[HSE06 hybrid DFT] Ru4NiPdAl4 (space group Amm2): average DOS within approximately ±0.2 eV of the Fermi level = 0.675 states/eV per atom
[OFR2] CoNiCuGa2 (space group P3m1, #156): average DOS within approximately ±0.2 eV of the Fermi level = 0.613 states/eV per atom
[GGA-PBEsol] V2W3C5 (space group Amm2): average DOS within approximately ±0.2 eV of the Fermi level = 0.602 states/eV per atom, isotropic shear modulus μ (Hill approximation) = 223.3 GPa, Hill-averaged Young's modulus = 554.4 GPa, νH = 0.241, longitudinal acoustic velocity (polycrystalline average) = 7.358 km s⁻¹, polycrystalline shear wave velocity = 4.298 km s⁻¹
[SCAN] TaNiGa (space group P-62m, #189): average DOS within approximately ±0.2 eV of the Fermi level = 0.409 states/eV per atom